Calculated properties

minrecordite (CaZnC₂O₆) by HSE06 → computed band gap 6.18 eV
tetragonal HfSrO₃ by r²SCAN → computed band gap 4.70 eV; vs expt.: HfSrO3 (cubic perovskite, Pm-3m): band gap = 6.1 eV
CsLi2Cl3 (space group Immm) by r²SCAN → energy of formation -2.13 eV/atom
FeF₃ (space group R32), transition: Néel by r2SCAN+U fit to orders, mean field → mean-field Néel temperature by the fit to orders 477 K